Computed values

The (100) surface of BaRh2Zn2 in I4/mmm (4.5 Å film) was studied in r2SCAN, where its surface formation energy equals 0.98 J m⁻².
The (11-20) surface of SrNiSi2 in R3m (7.8 Å film) was studied in HSE03 (remark: doubtful: it includes the strain energy of another functional's geometry), where its surface formation energy equals 0.90 J m⁻².
the Ag6Y2Ca (10-10) surface in #191 (21.0 Å thick film) was studied in optPBE-vdW (remark: doubtful: it includes the strain energy of another functional's geometry), where its surface formation energy equals 1.04 J m⁻².
Within r2SCAN+SOC, the Cu6La2Sr (10-10) surface in #191 (12.8 Å thick film) (remark: doubtful: it includes the strain energy of another functional's geometry) is found to have a surface formation energy of 1.21 J m⁻².
Within PBEsol, the (100) surface of Ta8Nb5 in P-1 (10.5 Å film) is found to have a surface formation energy of 2.70 J m⁻².
Within BEEF-vdW, the VCrCsCl6 (11-20) surface in #149 (12.4 Å thick film) (remark: doubtful: it includes the strain energy of another functional's geometry) is found to have a surface formation energy of 0.26 J m⁻².
Within r2SCAN, the NiCo3 (100) surface in #59 (7.9 Å thick film) (remark: doubtful: it includes the strain energy of another functional's geometry) is found to have a surface formation energy of 2.29 J m⁻².
the AlGa3InSb5 (010) surface in #8 (4.4 Å thick film) was studied in PBEsol, where its surface formation energy equals 0.46 J m⁻².